{"formula": "bare CoSi2(111), ending in a Si-Co-Si trilayer", "case": "F atom (bonded to Ta, and to Si of the surface; one of 2 alike) of intact adsorbed TaF5, coverage 0.91 per nm²", "xc": "r2SCAN+rVV10", "remark": "partly dissociated, with a bond stretched by over 18%", "internuclear distance of the fluorine-tantalum bond [Å]": 2.31, "d(F–Si_surf) [Å]": 1.69, "height h above the top non-H atom of the adsorbate-free slab [Å]": 1.7}